* hydroxylated α-Al$_{2}$O$_{3}$ (0001) with a bridging OH density of 15.3 nm⁻², reaction O-H* + Sn(OMe)4 → O-Sn(OMe)3* + MeOH (first ligand exchange), 1.37 nm² cell: r2SCAN+rVV10 saddle-point distance R(H···O) of the bond formed in the reaction 1.79 angstrom, saddle-point distance R(Sn···O) of the bond formed in the reaction 2.04 angstrom, TS bond length of the scissile O-H bond 0.99 angstrom, TS bond length of the scissile Sn-O bond 2.03 angstrom, transition-state ν$_{imag}$ (lower bound) 947 1/cm